BaLaRh4 (F-43m) by r2SCAN meta-GGA → phonon-limited resistivity at 300 K along the most conductive direction (r2SCAN, with any spin-orbit correction) 36.86 μΩ cm
TiVGaC (P63mc), spin-orbit: if heavy by r2SCAN meta-GGA → phonon-limited resistivity at 300 K along the most conductive direction (r2SCAN, with any spin-orbit correction) 24.17 μΩ cm, resistivity anisotropy ρ_max/ρ_min (r2SCAN, with any spin-orbit correction) 1.05, ρ_ph(77 K) from Ziman's resistivity formula 2.32 μΩ cm, relative increase in electron-phonon resistivity with temperature at 300 K in r²SCAN (spin-orbit correction included, if any) 0.425 % per K, electron transport relaxation time τ_tr at 300 K (Drude model, r2SCAN, incl. any SOC correction) 20.3 fs, unscreened plasma frequency (r2SCAN, spin-orbit corrected where applicable) 3.10 eV
Tb4Ni3Rh intermetallic (Pmm2, #25) by r2SCAN meta-GGA → phonon-limited resistivity at 300 K along the most conductive direction (r2SCAN, with any spin-orbit correction) 30.05 μΩ cm
titanium niobium nitride (Ti7NbN8) (Fm-3m, #225) by r2SCAN meta-GGA → phonon-limited resistivity at 300 K along the most conductive direction (r2SCAN, with any spin-orbit correction) 25.85 μΩ cm
sodium aluminum germanide (NaAl2Ge2) (P6_3/mmc, #194) by r2SCAN meta-GGA → phonon-limited resistivity at 300 K along the most conductive direction (r2SCAN, with any spin-orbit correction) 27.29 μΩ cm
yttrium copper gallium germanide (Y2CuGaGe2) (Pmm2, #25) by r2SCAN meta-GGA → phonon-limited resistivity at 300 K along the most conductive direction (r2SCAN, with any spin-orbit correction) 32.33 μΩ cm
ordered PdIn0.5Al0.5 (P4/mmm, #123) by r2SCAN meta-GGA → phonon-limited resistivity at 300 K along the most conductive direction (r2SCAN, with any spin-orbit correction) 8.25 μΩ cm
η2-CuAl (C2/m) by r2SCAN meta-GGA → phonon-limited resistivity at 300 K along the most conductive direction (r2SCAN, with any spin-orbit correction) 4.06 μΩ cm
Ca2Pd2Ag intermetallic (Immm, #71) by r2SCAN meta-GGA → phonon-limited resistivity at 300 K along the most conductive direction (r2SCAN, with any spin-orbit correction) 5.91 μΩ cm
In3Se2S2 (C2/m, #12) by r2SCAN meta-GGA → phonon-limited resistivity at 300 K along the most conductive direction (r2SCAN, with any spin-orbit correction) 59.62 μΩ cm
Ti3Cu4Ga4 (Immm), spin-orbit: if heavy by r2SCAN meta-GGA → phonon-limited resistivity at 300 K along the most conductive direction (r2SCAN, with any spin-orbit correction) 29.94 μΩ cm, resistivity anisotropy ρ_max/ρ_min (r2SCAN, with any spin-orbit correction) 1.57, phonon contribution to the resistivity at 77 K from Ziman's formula with the r2SCAN functional and any spin-orbit coupling (SOC) correction 6.44 μΩ cm, relative increase in electron-phonon resistivity with temperature at 300 K in r²SCAN (spin-orbit correction included, if any) 0.358 % per K, electron momentum relaxation time at 300 K (Drude model) 16.2 fs, Drude plasma frequency calculated with r2SCAN 2.84 eV
Pd2Zn intermetallic (Pnma, #62) by r2SCAN meta-GGA → phonon-limited resistivity at 300 K along the most conductive direction (r2SCAN, with any spin-orbit correction) 4.99 μΩ cm
lanthanum nickel silicide (LaNiSi2) (Cmcm, #63) by r2SCAN meta-GGA → phonon-limited resistivity at 300 K along the most conductive direction (r2SCAN, with any spin-orbit correction) 17.66 μΩ cm
scandium selenide (Sc5Se6) (C2/m, #12) by r2SCAN meta-GGA → phonon-limited resistivity at 300 K along the most conductive direction (r2SCAN, with any spin-orbit correction) 28.92 μΩ cm
NaCl-type TmP by r2SCAN meta-GGA → phonon-limited resistivity at 300 K along the most conductive direction (r2SCAN, with any spin-orbit correction) 28.12 μΩ cm
LaRhSi (P213) by r2SCAN meta-GGA → phonon-limited resistivity at 300 K along the most conductive direction (r2SCAN, with any spin-orbit correction) 73.33 μΩ cm
inverse perovskite Sc3InN by r2SCAN meta-GGA → phonon-limited resistivity at 300 K along the most conductive direction (r2SCAN, with any spin-orbit correction) 21.46 μΩ cm
calcium nickel silicide (CaNi2Si) (P6_3/mmc, #194) by r2SCAN meta-GGA → phonon-limited resistivity at 300 K along the most conductive direction (r2SCAN, with any spin-orbit correction) 8.40 μΩ cm
copper silicide (Cu3Si2) (R-3m, #166) by r2SCAN meta-GGA → phonon-limited resistivity at 300 K along the most conductive direction (r2SCAN, with any spin-orbit correction) 8.66 μΩ cm
strontium cobalt silicide (SrCoSi) (P4/nmm, #129) by r2SCAN meta-GGA → phonon-limited resistivity at 300 K along the most conductive direction (r2SCAN, with any spin-orbit correction) 14.83 μΩ cm
GaTi3N2 (P63/mmc) by r2SCAN meta-GGA → phonon-limited resistivity at 300 K along the most conductive direction (r2SCAN, with any spin-orbit correction) 74.19 μΩ cm
lanthanum copper gallium germanide (LaCuGaGe) (Cmcm, #63) by r2SCAN meta-GGA → phonon-limited resistivity at 300 K along the most conductive direction (r2SCAN, with any spin-orbit correction) 25.00 μΩ cm
NiAl2 intermetallic (I4/mmm, #139) by r2SCAN meta-GGA → phonon-limited resistivity at 300 K along the most conductive direction (r2SCAN, with any spin-orbit correction) 6.56 μΩ cm
Ti2Cu intermetallic (I4/mmm, #139) by r2SCAN meta-GGA → phonon-limited resistivity at 300 K along the most conductive direction (r2SCAN, with any spin-orbit correction) 25.78 μΩ cm, phonon-limited mass resistivity at 300 K 155.6 μΩ cm g/cm³